Calculated properties

At the r²SCAN level, Mg in the Σ19 (331)[11̄0] symmetrical tilt grain boundary of fcc Cu (substituting for Cu, 3.59 solute atoms per nm²) shows a shortest Mg-Mg distance of 2.53 Å, a shortest Mg-Cu distance of 2.72 Å, a Bader charge of the Mg solute of 1.53 e and an expansion normal to the boundary, relative to the clean one of 0.14 Å.